{"formula": "hafnon (HfSiO4)", "case": "Sb on the Hf site (SbHf), M_tot = 1 μ_B at q = -2, M_tot = 0 μ_B at q = -3", "xc": "DFT-HSE06", "remark": "one charge is never the lowest (negative U); a lower electronic state was found; one vibration describes it poorly; such barriers missed their lab check, and real ones can be far lower", "E_b,n (classical, CC diagram, q = -2 before capture) [eV]": 0.53, "activation barrier for capture of an electron at charge -2, Marcus model [eV]": 0.21, "Marcus barrier for hole capture in charge state -3 [eV]": 2.23}
{"formula": "4H-SiC", "case": "O–vacancy defect pair (O_i–Vac_Si), at a hexagonal (h) Si lattice site, total spin moment 0 μB in the 0 charge state and 1 μB in the -1 charge state", "xc": "DFT-r2SCAN", "remark": "the same atoms are lower as another defect; the spin is unsure; may be a broken-symmetry spin state; from an extrapolated curve; such barriers missed their lab check, and real ones can be far lower", "classical thermal barrier for hole capture from the 1D configuration-coordinate model, starting charge state -1 [eV]": 0.85}
{"formula": "bixbyite Sc2O3", "case": "Mg on the Sc site (MgSc), 6-fold O-coordinated Sc site, mean distance 2.12 Å, total magnetic moment 2 μB for q = +1 and 1 μB for q = 0", "xc": "DFT-r2SCAN", "remark": "the same atoms are lower as another defect; one charge would lose its carrier to a band; from an extrapolated curve; such barriers missed their lab check, and real ones can be far lower", "classical thermal barrier for hole capture from the 1D configuration-coordinate model, starting charge state 0 [eV]": 0.12, "Marcus barrier for hole capture in charge state 0 [eV]": 0.15}
{"formula": "anatase TiO2", "sg": "I41/amd, #141", "case": "Ge on the Ti site (GeTi), M_tot = 1 μ_B at q = +1, M_tot = 0 μ_B at q = 0", "xc": "DD-r2SCAN", "remark": "the host also self-traps holes; from an extrapolated curve; such barriers missed their lab check, and real ones can be far lower", "classical thermal barrier for hole capture from the 1D configuration-coordinate model, starting charge state 0 [eV]": 0.03, "Marcus barrier for hole capture in charge state 0 [eV]": 0.04}
{"formula": "beta-Ga2O3", "case": "vacancy–Mg defect pair (VGa–MgGa), on two Ga sites with 4 and 6 O neighbours (mean bond lengths 1.84 and 2.00 Å, respectively), total moment 1 μB at q = +1 and 2 μB at q = 0, metastable geometry at q = +1 and 0", "xc": "DD-r2SCAN", "remark": "the same atoms are lower as another defect; may be a broken-symmetry spin state; one charge is never the lowest (negative U); the pair isn't bound at some charges; the carrier's state changes on the way, so the curve is extrapolated; from an extrapolated curve; such barriers missed their lab check, and real ones can be far lower", "E_b,n (classical, CC diagram, q = +1 before capture) [eV]": 1.06}
{"formula": "MgO", "sg": "Fm-3m", "case": "Pd on Mg's site, net spin 2 μB at charge 0 and 1 μB at charge -1", "xc": "DFT-r2SCAN", "remark": "from an extrapolated curve; such barriers missed their lab check, and real ones can be far lower", "E_b,n (classical, CC diagram, q = 0 before capture) [eV]": 0.10}
{"formula": "monoclinic ZrO2", "case": "Ga on the Zr site (GaZr), M_tot = 1 μ_B at q = 0, M_tot = 0 μ_B at q = -1", "xc": "DFT-HSE06", "remark": "the same atoms are lower as another defect; the host also self-traps holes; from an extrapolated curve; such barriers missed their lab check, and real ones can be far lower", "classical thermal barrier for hole capture from the 1D configuration-coordinate model, starting charge state -1 [eV]": 0.03, "Marcus barrier for hole capture in charge state -1 [eV]": 0.04}
{"formula": "hexagonal La2O3", "sg": "P-3m1, #164", "case": "Ni on the La site (NiLa), total spin moment of 2 μB in the -1 charge state and 1 μB in the -2 charge state, with a metastable structure in the -1 charge state", "xc": "DD-r2SCAN", "remark": "it has rearranged away from the named sites; such barriers missed their lab check, and real ones can be far lower", "E_b,n (classical, CC diagram, q = -1 before capture) [eV]": 0.11, "activation barrier for capture of an electron at charge -1, Marcus model [eV]": 0.12}
{"formula": "cubic Y2O3", "sg": "Ia-3", "case": "vacancy of Y, on the Y site with 6 O neighbours at a mean 2.28 Å, net spin 0 μB at charge -1 and 1 μB at charge -2, in a metastable form at charge -2", "xc": "HISS", "remark": "one charge is never the lowest (negative U); a lower electronic state was found; one vibration describes it poorly; from an extrapolated curve; such barriers missed their lab check, and real ones can be far lower", "E_b,n (classical, CC diagram, q = -1 before capture) [eV]": 0.13, "activation barrier for capture of an electron at charge -1, Marcus model [eV]": 0.00}
{"formula": "HfO2", "sg": "Pca21, #29", "case": "Sr on the Hf site (SrHf), M_tot = 1 μ_B at q = +1, M_tot = 0 μ_B at q = 0", "xc": "DFT-HSE06", "remark": "the same atoms are lower as another defect; such barriers missed their lab check, and real ones can be far lower", "E_b,n (classical, CC diagram, q = +1 before capture) [eV]": 2.10}
{"formula": "wurtzite GaN", "case": "F–Li defect pair (F_i–Li_Ga), M_tot = 0 μ_B at q = -1, M_tot = 1 μ_B at q = -2", "xc": "DFT-HSE06", "remark": "a lower electronic state was found; one vibration describes it poorly; such barriers missed their lab check, and real ones can be far lower", "E_b,n (classical, CC diagram, q = -1 before capture) [eV]": 0.59, "classical thermal barrier for hole capture from the 1D configuration-coordinate model, starting charge state -2 [eV]": 0.00}
{"formula": "zinc-blende GaAs", "case": "vacancy–O defect pair (VGa–OAs), M_tot = 2 μ_B at q = 0, M_tot = 1 μ_B at q = -1", "xc": "DD-r2SCAN", "remark": "the carrier changes its orbital on the way; from an extrapolated curve; such barriers missed their lab check, and real ones can be far lower", "E_b,n (classical, CC diagram, q = 0 before capture) [eV]": 0.72, "activation barrier for capture of an electron at charge 0, Marcus model [eV]": 1.09, "classical thermal barrier for hole capture from the 1D configuration-coordinate model, starting charge state -1 [eV]": 0.01, "Marcus barrier for hole capture in charge state -1 [eV]": 0.00}
{"formula": "HfZrO4", "sg": "Pc", "case": "vacancy of Hf, net spin 0 μB at charge -2 and 1 μB at charge -3, in a metastable form at charge -3", "xc": "DD-r2SCAN", "remark": "a lower electronic state was found; one charge is never the lowest (negative U); one vibration describes it poorly; from an extrapolated curve; such barriers missed their lab check, and real ones can be far lower", "E_b,n (classical, CC diagram, q = -2 before capture) [eV]": 0.05, "activation barrier for capture of an electron at charge -2, Marcus model [eV]": 0.00}
{"formula": "α-Al2O3", "case": "Ta at an interstitial site (Ta_i), M_tot = 1 μ_B at q = +2, M_tot = 2 μ_B at q = +1", "xc": "DD-r2SCAN", "remark": "one charge is never the lowest (negative U); such barriers missed their lab check, and real ones can be far lower", "E_b,n (classical, CC diagram, q = +2 before capture) [eV]": 1.62, "activation barrier for capture of an electron at charge +2, Marcus model [eV]": 1.58}
{"formula": "zinc-blende GaP", "sg": "F-43m", "case": "Cu on Ga's site, net spin 1 μB at charge -1 and 0 μB at charge -2", "xc": "DFT-r2SCAN", "remark": "from an extrapolated curve; such barriers missed their lab check, and real ones can be far lower", "classical thermal barrier for hole capture from the 1D configuration-coordinate model, starting charge state -2 [eV]": 0.88}
{"formula": "beta-Si3N4", "case": "Si–Al defect pair (SiN–AlSi), 3-fold Si-coordinated N site, mean distance 1.74 Å, total magnetic moment 1 μB for q = -1 and 0 μB for q = -2", "xc": "HISS", "remark": "one charge is never the lowest (negative U); the pair isn't bound at some charges; such barriers missed their lab check, and real ones can be far lower", "E_b,n (classical, CC diagram, q = -1 before capture) [eV]": 0.82, "activation barrier for capture of an electron at charge -1, Marcus model [eV]": 0.49, "Marcus barrier for hole capture in charge state -2 [eV]": 2.07}
{"formula": "ZrSiO4", "sg": "I41/amd", "case": "N on O's site, net spin 2 μB at charge +3 and 1 μB at charge +2, in a metastable form at charge +2", "xc": "HISS", "remark": "one charge is never the lowest (negative U); the same atoms are lower as another defect; from an extrapolated curve; such barriers missed their lab check, and real ones can be far lower", "E_b,n (classical, CC diagram, q = +3 before capture) [eV]": 1.49}
{"formula": "cubic BN", "case": "vacant N site (VN), M_tot = 1 μ_B at q = +2, M_tot = 0 μ_B at q = +1", "xc": "DFT-r2SCAN", "remark": "such barriers missed their lab check, and real ones can be far lower", "classical thermal barrier for hole capture from the 1D configuration-coordinate model, starting charge state +1 [eV]": 0.20, "Marcus barrier for hole capture in charge state +1 [eV]": 0.19}
{"formula": "bixbyite In2O3", "sg": "Ia-3", "case": "vacancy of In next to a vacancy of O, on the In site with 6 O neighbours at a mean 2.19 Å, net spin 2 μB at charge +3 and 1 μB at charge +2", "xc": "DFT-HSE06", "remark": "the same atoms are lower as another defect; from an extrapolated curve; such barriers missed their lab check, and real ones can be far lower", "E_b,n (classical, CC diagram, q = +3 before capture) [eV]": 0.32}
{"formula": "c-Si", "case": "Fe–Ga defect pair (Fe_i–Ga_Si), M_tot = 4 μ_B at q = +1, M_tot = 3 μ_B at q = 0", "xc": "DFT-r2SCAN", "remark": "the carrier changes its orbital on the way; from an extrapolated curve; such barriers missed their lab check, and real ones can be far lower", "E_b,n (classical, CC diagram, q = +1 before capture) [eV]": 1.65}
{"formula": "cubic diamond (C)", "case": "B–vacancy pair (VC–BC), M_tot = 1 μ_B at q = -2, M_tot = 0 μ_B at q = -3", "xc": "DD-r2SCAN", "remark": "the pair isn't bound at some charges; an unsure charge correction; such barriers missed their lab check, and real ones can be far lower", "E_b,n (classical, CC diagram, q = -2 before capture) [eV]": 0.02, "activation barrier for capture of an electron at charge -2, Marcus model [eV]": 0.01}
{"formula": "zinc-blende CdTe", "sg": "F-43m", "case": "Os on Cd's site, net spin 1 μB at charge +1 and 2 μB at charge 0", "xc": "DFT-HSE06", "remark": "the spin is unsure; from an extrapolated curve; such barriers missed their lab check, and real ones can be far lower", "E_b,n (classical, CC diagram, q = +1 before capture) [eV]": 0.15, "classical thermal barrier for hole capture from the 1D configuration-coordinate model, starting charge state 0 [eV]": 0.58}
{"formula": "rhombohedral perovskite AlLaO3", "case": "Co on the Al site (CoAl), M_tot = 3 μ_B at q = -1, M_tot = 2 μ_B at q = -2", "xc": "DFT-r2SCAN", "remark": "such barriers missed their lab check, and real ones can be far lower", "E_b,n (classical, CC diagram, q = -1 before capture) [eV]": 0.04, "activation barrier for capture of an electron at charge -1, Marcus model [eV]": 0.04}
{"formula": "alpha-quartz SiO2", "sg": "P3221, #154", "case": "Sn–P defect pair (SnSi–PSi), total spin moment of 1 μB in the 0 charge state and 0 μB in the -1 charge state, with a metastable structure in the -1 charge state", "xc": "DFT-r2SCAN", "remark": "such barriers missed their lab check, and real ones can be far lower", "E_b,n (classical, CC diagram, q = 0 before capture) [eV]": 0.12, "activation barrier for capture of an electron at charge 0, Marcus model [eV]": 0.10, "classical thermal barrier for hole capture from the 1D configuration-coordinate model, starting charge state -1 [eV]": 2.44, "Marcus barrier for hole capture in charge state -1 [eV]": 1.46}
{"formula": "sinoite (Si2N2O)", "case": "Sb on the Si site (SbSi), M_tot = 0 μ_B at q = +1, M_tot = 1 μ_B at q = 0", "xc": "DFT-HSE06", "remark": "such barriers missed their lab check, and real ones can be far lower", "classical thermal barrier for hole capture from the 1D configuration-coordinate model, starting charge state 0 [eV]": 0.48, "Marcus barrier for hole capture in charge state 0 [eV]": 0.30}